Calculated properties

zinc-blende BP [F-43m], vanadium (V, which isn't a vacancy) on B's site / DD-RSH-CAM / d<sub>NN</sub>(V–P) at q = 0 2.19 Å / Δr(V) from the lattice site, q = 0 0.14 Å